Simulation summary

Within DFT-r2SCAN, Hf2ZrC2N (P3m1) is found to have a basal-plane ρλ of 13.64 10⁻¹⁶ Ω m², a ρ0 × λ (∥ c) of 25.27 10⁻¹⁶ Ω m², a ν (Hill average) of 0.191, an aggregate compressional wave velocity VP of 6.854 km s⁻¹, a polycrystalline transverse sound velocity of 4.235 km s⁻¹ and a ΘD (elastic) of 600.9 K.